Simulation summary

crystal; symmetry; theory; remark; E_f [eV atom⁻¹]; experimental value
trigonal C1 Hf1 N5 V5; P3m1, No. 156; PET-OMAD-S (machine-learned potential); -; -1.2; -
YPt5; P6/mmm; PET-OMat-S (machine-learned potential); -; -0.7; -
cassiterite (SnO2); -; LAK; -; -2.0; formation enthalpy = -138.8 kcal/mol (rutile)
InBNAs; R3m; DFT-LDA; doubtful: it includes the strain energy of another functional's geometry; -0.2; -
monoclinic B4 Ga1 P5; Cm, No. 8; DFT (PBEsol); -; -0.3; -
WSO6; P4mm; LAK; doubtful: it includes the strain energy of another functional's geometry; -1.4; -
Ta3NbN4; C2/m; PET-OMat-S (machine-learned potential); -; -1.1; -
Fe3Ag3Sb2; P4mm; MACE-MPA-0 (machine-learned potential); -; 0.1; -